Computed values

amorphous SiO₂ with 4.1 OH/nm², reaction O-H* + Hf(NMe2)4 → O-Hf(NMe2)3* + HNMe2 (Hf(NMe2)4 = tetrakis(dimethylamido)hafnium) at a full inhibitor layer of acetic acid (bound by AcOH + OH* → C2H3O2* + H2O; 3.4 per nm²), less one molecule per cell,, 10 Pa gas pressure, 1.45 nm² cell
functional: transition-state theory on HSE06-D3(BJ)//r2SCAN+rVV10
remark: not checked against measurements; from a constrained structure, not a true saddle; one patch of a glass that a learned potential made; the slab has a lower form; with estimated vibrations
Arrhenius activation energy of the reaction from the adsorbed state (250 °C): 0.08 eV
log10 of the rate constant of the reaction from the adsorbed state in s⁻¹ (250 °C): 12.4
log10 of the reverse rate constant in s⁻¹ (250 °C): -1.1
log10 of the reaction probability per collision (250 °C): -2.4

amorphous Si₃N₄ film surface with NH₂ and NH site densities of 4.3 and 4.3 nm⁻², respectively, reaction N-H* + MoCl5 → N-MoCl4* + HCl at a full inhibitor layer of 2,2,6,6-tetramethyl-3,5-heptanedione (enol) (bound by Hthd + NH2* → C11H19O2* + NH3; 1.7 per nm²), 10 Pa gas pressure, 1.16 nm² cell
functional: transition-state theory on r2SCAN+rVV10
remark: not checked against measurements; a higher saddle may lie on the way; from a constrained structure, not a true saddle; its edge-sharing tetrahedra may be unusually reactive; its electronic state is in doubt; one patch of a glass that a learned potential made; the slab has a lower form; with estimated vibrations
Arrhenius activation energy of the reaction from the adsorbed state (400 °C): 1.66 eV
log10 of the prefactor of the reaction from the adsorbed state in s⁻¹ (400 °C): 10.5
log10 of the rate constant of the reaction from the adsorbed state in s⁻¹ (400 °C): -1.9